Computed values

- low-density amorphous InGaZnO4 (4.75 g/cm³), O atom (bonded to 1 In, 1 Ga and 1 Zn; 3.89 Å from the defect) at interstitial H (charge +1; as a hydroxyl; nearest metals Zn at 2.3 Å, Zn at 2.4 Å, In at 2.6 Å, Zn at 2.7 Å and Ga at 2.9 Å): HSE06 on r2SCAN geometries (remark: such values missed their lab check; a learned potential made the glass) nuclear quadrupole coupling constant C_Q of ¹⁷O -5.54 MHz